Q: What does ωB97M-V/SMD//B3LYP-D4 give for the second intermediate in the aqueous cleavage of the Ge-Cl bond of Ge(OH)3-Cl by HF (3 further explicit waters, etchant at 1 mol/L, associative path; at this point: adduct)?
A: The Ge-Cl Wiberg bond order (bond to the leaving group) is 0.81, the intrinsic atomic orbital charge on the central Ge is 1.63 e, the intrinsic atomic orbital charge on the leaving Cl is -0.37 e and the Ge-F Wiberg bond order (new bond) is 0.51.

Task: estimate the ωB97M-V/SMD//B3LYP-D4 result for the second transition state in the aqueous cleavage of the Ge-Cl bond of Ge(OH)3-Cl by water (3 further explicit waters, in pure water, associative path; at this point: H transfer).
Answer: Ge-Cl Wiberg bond order (bond to the leaving group) 0.56, intrinsic atomic orbital charge on the central Ge 1.63 e and intrinsic atomic orbital charge on the leaving Cl -0.54 e

Q: What does ωB97M-V/SMD//B3LYP-D4 give for the first intermediate in the aqueous cleavage of the Ge-Cl bond of Ge(OH)3-Cl by HF (3 further explicit waters, etchant at 1 mol/L, associative path; at this point: adduct)?
A: The Ge-Cl Wiberg bond order (bond to the leaving group) is 0.57, the intrinsic atomic orbital charge on the central Ge is 1.66 e, the intrinsic atomic orbital charge on the leaving Cl is -0.54 e and the Ge-F Wiberg bond order (new bond) is 0.48.

Task: estimate the ωB97M-V/SMD//B3LYP-D4 result for the first transition state in the aqueous cleavage of the Ge-Cl bond of Ge(OH)3-Cl by H3PO4 (3 further explicit waters, etchant at 1 mol/L, associative path; at this point: Ge-O forms).
Answer: Ge-Cl Wiberg bond order (bond to the leaving group) 0.84, intrinsic atomic orbital charge on the central Ge 1.61 e, intrinsic atomic orbital charge on the leaving Cl -0.36 e and Ge-O Wiberg bond order (forming bond) 0.10

Task: estimate the ωB97M-V/SMD//B3LYP-D4 result for the third transition state in the aqueous cleavage of the Ge-Cl bond of Ge(OH)3-Cl by HF (3 further explicit waters, etchant at 1 mol/L, associative path; at this point: Ge-Cl breaks and H transfer).
Answer: Ge-Cl Wiberg bond order (bond to the leaving group) 0.49, intrinsic atomic orbital charge on the central Ge 1.69 e and intrinsic atomic orbital charge on the leaving Cl -0.55 e